| compound | space group | theory | result |
|---|---|---|---|
| Mg2GaSbN4 | Pmn2_1 | r2SCAN meta-GGA | elastic constant (C11) 279 GPa; elastic constant (C12) 90.9 GPa; elastic constant (C13) 73.6 GPa; elastic constant (C22) 256 GPa; elastic constant (C23) 89.8 GPa; elastic constant (C33) 250 GPa |
| BaGeSi3O9 | P-6c2 | r2SCAN meta-GGA | elastic constant (C11) 223 GPa; elastic constant (C12) 78.0 GPa; elastic constant (C13) 91.4 GPa; elastic constant (C33) 261 GPa; elastic constant (C44) 65.8 GPa |
| Sr2Cu2SeSF2 | P4mm | r2SCAN meta-GGA | elastic constant (C11) 137 GPa; elastic constant (C12) 31.2 GPa; elastic constant (C13) 51.0 GPa; elastic constant (C33) 94.2 GPa; elastic constant (C44) 37.0 GPa; elastic constant (C66) 24.2 GPa |
| magnesium zirconium palladium antimonide (MgZrPd2Sb2) | I-42d | r2SCAN meta-GGA | elastic constant (C11) 159 GPa; elastic constant (C12) 85.0 GPa; elastic constant (C13) 82.2 GPa; elastic constant (C33) 157 GPa; elastic constant (C44) 58.2 GPa; elastic constant (C66) 53.6 GPa |